Within PET-OMat-S (machine-learned potential), In₂PSb (P4̄m2) is found to have a lowest optical phonon frequency at Γ (imaginary shown as negative) of 51.24 1/cm. Within MACE-MPA-0 (machine-learned potential), AuInPdSn (P3m1) is found to have a lowest optical phonon frequency at Γ (imaginary shown as negative) of 72.60 1/cm. L12 NiPt₃ was studied in SevenNet-0 (machine-learned potential), where its lowest optical phonon frequency at Γ (imaginary shown as negative) equals 81.78 1/cm. Within r2SCAN+rVV10, Mg₃O₄Zn (Pm3̄m) is found to have an incompressibility of 176 GPa.